Calculated properties

The band of the antisymmetric Si-O stretch of O bonded to two Si (one mode per cell) at the reacting site before the step O-SiMe3* + MgCp2 → O-Mg(C5H5)* + Si(C5H5)Me3 (earlier: SiMe3(NMe2) binds at O-H and loses NMe2 as HNMe2) on α-cristobalite SiO₂(101) slab bearing 4.9 single silanols (≡Si-OH) per square nanometer of surface (cell area 1.6 nm²) was studied in rev-vdW-DF2, where its mean length of the stretching bonds equals 1.640 Å.